First-principles data

WC run on BC31, 2D slab (remark: doubtful) finished: largest atomic spin magnetic moment = 0.048 Bohr magnetons